Computed values

We ran r²SCAN on 121Sb Mössbauer spectroscopy of CaIrSb<sub>2</sub> in P4/nmm and found that its mean isomer shift against InSb is -0.29 mm/s.

We ran r²SCAN on the 121Sb Mössbauer spectrum of ZrAuSb2 in Amm2 and found that its mean isomer shift against InSb is -0.56 mm/s.

When 121Sb Mössbauer spectroscopy of Y<sub>2</sub>Ni<sub>4</sub>CuSb<sub>3</sub> in P-4m2 is calculated with r²SCAN, the mean isomer shift against InSb is 2.57 mm/s.

We ran r²SCAN on the 121Sb Mössbauer spectrum of UCuSb2 in P21/m and found that its mean isomer shift against InSb is 0.37 mm/s.